Computed values

1. Pb2TiRuO6 in I4/m, +1.6% uniaxial strain along [001], other dimensions held: r²SCAN net moment 0.20 μB/atom
2. MoSe2, two-dimensional structure, ε = +1% along the shortest lattice translation, zero transverse strain: GGA-PBEsol ionization energy 5.38 eV
3. Hf4FeSb2 in I4/mcm: GGA-PBE largest spin moment on one atom 0.370 μB
4. SiGe in Pmma: GGA-PBE longest distance from Ge to its first shell of neighbours 2.465 Å
5. TiRuNbN3 in P3m1: GGA-PBE volume 10.2 Å³/atom
6. AuCuSn2 in P-3m1, +1% biaxial strain in the (0001) plane: RPBE density of states within about 0.4 eV of the Fermi level 0.362 states/eV per atom, energy relative to the unstrained cell 1.685 meV/atom, mean in-plane stress, positive in tension 1.175 GPa
7. NbMoN2 in P-6m2: WC density of states within about 0.2 eV of the Fermi level 0.381 states/eV per atom
8. Ba3ZrTi2O9 in P4/mmm: GGA-PBEsol volume 13.3 Å³/atom
9. Ge5Si11 in Pm, (001) in-plane biaxial strain of -0.5%: r²SCAN volume 20.7 Å³/atom
10. MoCd3 in Pm-3m: r²SCAN density of states within about 0.2 eV of the Fermi level 0.280 states/eV per atom, mean Fermi velocity 3.776 10⁵ m/s, shear modulus (Hill average) 54.85 GPa, Young's modulus (Hill average) 142.1 GPa, elastic constant C11 166.3 GPa, elastic constant C12 90.70 GPa
11. NaBa3BiO6 in R-3c, +1% uniaxial strain along [1-100]: LDA volume 16.8 Å³/atom
12. Ta3NbC4 in Pm-3m: GGA-PBEsol density of states at the Fermi level 0.350 states/eV per atom
13. NbWTe4 in P-6m2, +1% axial strain in the [1-100] direction: rev-vdW-DF2 density of states within about 0.2 eV of the Fermi level 0.578 states/eV per atom, energy relative to the unstrained cell 0.712 meV/atom, uniaxial stress, positive in tension 1.005 GPa
14. LiCuO2 in C2/m, P = 10 GPa: CHGNet 0.3.0 (machine-learned potential) volume 8.5 Å³/atom
15. Mg4SnGeSi2O12 in P1, (100) in-plane biaxial strain of +2%: LDA theoretical smallest direct gap 2.782 eV
16. Pb3SeTe2 in P-3m1, P = 1 GPa: MACE-MPA-0 (machine-learned potential) volume 32.9 Å³/atom